DFT results

r²SCAN run on YGa3 (space group P63/mmc, #194) finished: formation enthalpy = -0.58 eV atom⁻¹
r2SCAN+rVV10 run on Y3AuO (space group Pnma) finished: formation enthalpy = -1.73 eV atom⁻¹
r2SCAN+rVV10 run on wallisite TlPbCuAs2S5 finished: formation enthalpy = -0.37 eV atom⁻¹
r²SCAN run on YVO4 (space group I41/amd) finished: formation enthalpy = -3.29 eV atom⁻¹